Computed values

Q: What does r²SCAN+rVV10 on rev-vdW-DF2 geometries give for an ordered monolayer of the phosphonic acid C12H24F3O3P (R-PO(OH)2 → RPO3H* + ½ H2, R = 12,12,12-trifluorododecyl) on unmodified copper (111) (remark: not checked against measurements; a small difference, which magnifies errors)?
A: The energy change per molecule added on taking the packing density from 3.04 to 3.64 per nm² (negative if energy is released) is -3.1 eV and the energy change per molecule added on taking the packing density from 3.64 to 4.55 per nm² (negative if energy is released) is -2.5 eV.

Q: What does optB88-vdW//r²SCAN+rVV10 give for an inhibitor layer of 1,3-dimethylimidazol-2-ylidene (bound by IMe → C5H7N2* + ½ H2) on clean TiN(100) (supercell area of 1.78 nm²) (remark: r2SCAN+rVV10 missed its lab check on layers' densities and losses)?
A: The reaction energy per added molecule from 3.4 to 3.9 per nm² is 0.00 eV.

Task: estimate the r²SCAN+rVV10 on rev-vdW-DF2 geometries result for an ordered monolayer of the thiol C12H10S (R-SH → RS* + ½ H2, R = biphenyl-4-yl) on bare W(110) (remark: not checked against measurements; a small difference, which magnifies errors).
Answer: energy change per molecule added on taking the packing density from 3.54 to 4.04 per nm² (negative if energy is released) -2.7 eV and energy change per molecule added on taking the packing density from 4.04 to 4.72 per nm² (negative if energy is released) -3.5 eV

Task: estimate the r²SCAN+rVV10 result for an inhibitor layer of chlorotrimethylsilane (bound by SiMe3Cl + H* → SiC3H9* + HCl) on amorphous HfO2 with 6.7 OH per nm² (1.19 nm² cell) (remark: this method missed its lab check on layers' densities and losses; one patch of a glass that a learned potential made).
Answer: reaction energy per added molecule from 0 to 0.8 per nm² -0.29 eV, reaction energy per added molecule from 0.8 to 1.7 per nm² -0.34 eV, reaction energy per added molecule from 1.7 to 2.5 per nm² -0.02 eV and reaction energy per added molecule from 2.5 to 3.3 per nm² 0.25 eV